Computed values

AlPd11Sn4 (Ama2, #40), distant pair / SevenNet-l3i5 (machine-learned potential) / pair association energy (negative favors association): 0.209 eV
Se18S8I (P1), far pair / DFT-LDA (remark: doubtful: it includes the strain energy of another functional's geometry) / pair association energy (negative favors association): -0.381 eV
Ba2Pd4SbS7 (Cm, #8), dopants on nearby sites / optB86b-vdW (remark: doubtful: it includes the strain energy of another functional's geometry) / pair association energy (negative favors association): -1.010 eV
In2Al5GeSb6 (P1, #1), intermediate defect pair / vdW-DF2 (remark: doubtful: it includes the strain energy of another functional's geometry) / pair association energy (negative favors association): 0.165 eV
Ge2Si13As (P1, #1), intermediate defect pair / vdW-DF2 (remark: doubtful: it includes the strain energy of another functional's geometry) / pair association energy (negative favors association): -0.047 eV
In6Se7S (R-3m), middle pair / BEEF-vdW (remark: doubtful: it includes the strain energy of another functional's geometry) / pair association energy (negative favors association): -0.020 eV
Ag4Te11SI4 (P1, #1), distant pair / AM05 (remark: doubtful: it includes the strain energy of another functional's geometry) / pair association energy (negative favors association): -0.047 eV
W4SiSe7 (C2/m), middle pair / rMS-RPBEl (remark: doubtful: it includes the strain energy of another functional's geometry) / pair association energy (negative favors association): -0.573 eV
K3Cd3OCl8 (P1, #1), intermediate defect pair / PET-OMat-S (machine-learned potential) (remark: doubtful: the cells may differ in a second way, such as a distortion that only some of them made, so their differences needn't come from the stated change) / pair association energy (negative favors association): 0.212 eV
TiV13Co2 (Cm, #8), dopants on nearby sites / HSE (remark: doubtful: it includes the strain energy of another functional's geometry) / pair association energy (negative favors association): -0.775 eV
Ti11PbAl4O2 (Pm), far pair / PET-OMat-S (machine-learned potential) / pair association energy (negative favors association): -0.127 eV
Ti9Sc2Al25 (Cm, #8), dopants on nearby sites / SevenNet-0 (machine-learned potential) / pair association energy (negative favors association): 0.769 eV